HSE06 hybrid DFT gives the calcium titanium tin oxide Ca2TiSnO6 (P21/c) a calculated least direct gap of 4.96 eV and a calculated band gap with spin-orbit coupling of 4.84 eV.
HSE06 hybrid DFT predicts that BeGeP2 (I-42d) has a calculated least direct gap of 1.92 eV and a calculated band gap with spin-orbit coupling of 1.58 eV.
HSEsol predicts that brownmillerite Sr2ScGaO5 has a calculated least direct gap of 4.53 eV, a calculated band gap with spin-orbit coupling of 4.53 eV, a density of 4.95 g/cm³ and an energy above competing phases of -29 meV/atom.
HSE06 hybrid DFT gives K3Nb2O6F (I4/mmm) a calculated least direct gap of 3.89 eV and a calculated band gap with spin-orbit coupling of 2.98 eV.
HSE06 hybrid DFT predicts that the manganese titanium oxide MnTi2O5 (C2/c) has a calculated least direct gap of 2.46 eV.
HSE06 hybrid DFT predicts that Ba2SrTeO6 (C2/m) has a calculated least direct gap of 5.50 eV.
r2SCANh gives cubic antiperovskite Mg3AsN a calculated least direct gap of 2.54 eV, a calculated band gap with spin-orbit coupling of 2.47 eV, a density of 3.64 g/cm³ and an energy above competing phases of -38 meV/atom.
HSE06 hybrid DFT predicts that ordered GaSb0.25As0.75 (P-43m) has a calculated least direct gap of 0.83 eV. Measurements on GaSb0.25As0.75 (alloy, F-43m) find a band gap of 1.08 eV (film, 300 K, photoemission).